DFT results

- La2Au (space group P-3m1): r2SCAN meta-GGA density 7.948 g/cm³, mean distance to the nearest neighbour 3.093 Å, lattice constant a 3.975 Å, lattice constant c 7.248 Å, mean distance from the Au site to its 6 nearest neighbours 3.093 Å
- Pb$_3$Ti$_8$Ge (space group Imm2, No. 44): vdW-DF3-opt2 calculated band gap 0.00 eV
- ZnAg$_3$La$_4$ (space group P4/mmm, No. 123): r2SCAN meta-GGA formation energy -0.28 eV/atom
- Ru$_3$Sb$_2$ (space group P$\bar{3}$m1, No. 164): GGA-PBEsol formation energy 0.19 eV/atom